We ran HSE06 on r²SCAN+rVV10 geometries on non-polar orthorhombic (Pbcn) HfO2 with Ba on 3.12% of the cation sites and Ta on 6.25% of the cation sites (stress-free, one quasi-random Hf29Ta2BaO64 cell) (remark: not checked against measurements) and found that its total energy difference with respect to the polar Pca2_1 polymorph is -19.7 meV per formula unit.
We ran HSE06 (partly with r²SCAN force constants) + T-matrix and Boltzmann transport on La_{C} in 4H-silicon carbide (4H polytype, hexagonal (h) C site, charge +3, La relaxed off the site, no free-carrier scattering, 1e20 defects/cm³, averaged over directions) (remark: the same calculation in r2SCAN missed its lab check on dopants that give free carriers; from a small supercell, whose images affect the defect strongly) and found that its κ_lat at room temperature with the defects modeled as pure mass disorder is 154 W/(m·K).
When an O atom (neighbours Ga at 1.91 Å (which has 4 O), Zn at 1.98 Å (4 O), Zn at 2.12 Å (4 O), Zn at 2.13 Å (5 O); 2.46 Å from the defect) at an O vacancy (charge +2; the missing O was bonded to 1 In, 1 Ga and 2 Zn; nearest metals Zn at 1.5 Å, Ga at 2.3 Å, In at 2.4 Å, Ga at 3.2 Å and Zn at 3.3 Å) in low-density amorphous InGaZnO4 (5.53 g/cm³) (1 eV broadening, energy scale calibrated to ZnO's measured peak) is calculated with r²SCAN with a full core hole (remark: such values missed their lab check; a learned potential made the glass), the O K-edge XANES onset energy at σ = 0.25 Mb is 532.08 eV, the O K-edge XAS centroid (528–548 eV) is 538.30 eV, the O K-edge NEXAFS peak position (1st of 3) is 534.1 eV, the O K-edge absorption peak energy (2nd of 3 peaks) is 536.1 eV and the oxygen K-edge NEXAFS peak position (3rd peak out of 3) is 541.4 eV.
When interstitial Fe in Al8SbAs7 (space group F-43m) (an ordered alloy) is calculated with r²SCAN with HSE06 band edges (remark: a lower state may be missing), the zero-phonon line (ZPL) for hole capture at q = 0 is 1.24 eV, the lattice reorganization energy λ (h⁺ capture, initial q = 0) is 0.19 eV, the average phonon energy for hole capture in charge state 0 is 39 meV, the HR factor S, lower limit (h⁺ capture, charge state 0) is 4.9, the classical nonradiative hole-trapping barrier (defect charge 0 before capture) is 1.46 eV and the full width at half maximum of the emission band at room temperature for hole capture at charge 0 is 0.25 eV.
We ran TASK on r²SCAN+rVV10 geometries on (0001)-oriented wurtzite Al0.67Sc0.33N between shorted (110)-oriented tungsten electrodes (8 cation planes thick, ordered alloy with zigzag chains of the rarer cation, bcc W strained to fit the film, abrupt single-domain model, with 1/3 N added for each outermost cation at its top interface, polarized toward the top interface) (remark: the same calculation in HSE06 missed its lab check) and found that its conduction-band offset from the electrode Fermi level (P away from the interface) is 1.29 eV, its φ_Bn at the interface where P points from the film into the electrode is 1.98 eV, its hole Schottky barrier height with polarization pointing away from the interface is 2.69 eV and its Schottky barrier for holes Φ_Bp (P toward the contact) is 2.01 eV.
When polar orthorhombic (Pca21) ZrO2 with La on 6.25% of the cation sites and Nb on 6.25% of the cation sites ((001) film at +2% biaxial strain, one quasi-random Zr28La2Nb2O64 cell, uniform polarization reversal with the polar and spacer layers swapping roles) is calculated with DFT (PBEsol) (remark: the same calculation in r2SCAN+rVV10 missed its lab check; real films switch at far lower fields), the homogeneous-switching coercive field from the path's steepest slope, forward is 17.3 MV/cm and the intrinsic switching field from the maximum slope of the energy path, backward is 23.7 MV/cm.
When a polar orthorhombic Hf0.5Zr0.5O2(001) thin film (space group Pca2_1) with silicon-terminated CoSi2(001) top and bottom electrodes shorted together (8 cation planes thick, ordered alloy, fluorite-type CoSi2 strained to fit the film, abrupt single-domain model, polarization counted from cubic fluorite, with 1/2 O removed and 1/2 F added for each outermost cation at its top interface, polarized away from the top interface, planes counted from the interface that the polarization points away from) is calculated with r²SCAN+rVV10 (remark: not checked against measurements; the electrode is strained by up to 5.1%), the out-of-plane polar cation–anion displacement δ_z in cation plane 2 is 0.29 angstrom, the out-of-plane polar cation–anion displacement δ_z in cation plane 3 is 0.30 angstrom, the out-of-plane polar cation–anion displacement δ_z in cation plane 4 is 0.30 angstrom, the out-of-plane polar cation–anion displacement δ_z in cation plane 5 is 0.30 angstrom, the out-of-plane polar cation–anion displacement δ_z in cation plane 6 is 0.31 angstrom and the out-of-plane polar cation–anion displacement δ_z in cation plane 7 is 0.29 angstrom.
When Au_{i} diffusion in alpha-quartz germanium dioxide (path: the lowest for long-range travel along one line, charge +1) is calculated with DFT (r2SCAN) (remark: not checked against measurements), the activation energy for migration is 0.64 eV.